Simulation summary

Task: estimate the r²SCAN result for tetragonal RuWO4 (P-42_1m, #113) (2 + 2 superlattice).
Answer: formation energy from the elements -1.79 eV atom⁻¹

Q: What does MS-PBEl give for orthorhombic ScNiGa (Imma, #74) (remark: doubtful: it includes the strain energy of another functional's geometry)?
A: The formation energy from the elements is -0.64 eV atom⁻¹.

Q: What does DFT-LDA give for orthorhombic NbCuNi (Imma, #74) (1 + 1 superlattice) (remark: doubtful: it includes the strain energy of another functional's geometry)?
A: The formation energy from the elements is -0.04 eV atom⁻¹.

Q: What does optB88-vdW give for cubic TiMnCoGa (F-43m, #216) (remark: doubtful: it includes the strain energy of another functional's geometry)?
A: The formation energy from the elements is -0.37 eV atom⁻¹.

Task: estimate the GGA-PBEsol result for orthorhombic NbVRe2B4 (Amm2, #38).
Answer: formation energy from the elements -0.56 eV atom⁻¹

Task: estimate the mBEEF result for hexagonal TaIr3 (P6_3/mmc, #194).
Answer: formation energy from the elements -0.72 eV atom⁻¹

Q: What does r2SCAN+SOC give for rhombohedral Mo4C3 (R-3m, #166) (remark: doubtful: it includes the strain energy of another functional's geometry)?
A: The formation energy from the elements is 0.00 eV atom⁻¹.

Q: What does MS-B86bl give for a nanosheet of Ni3GeTe2 (remark: doubtful: it includes the strain energy of another functional's geometry)?
A: The formation energy from the elements is -0.31 eV atom⁻¹.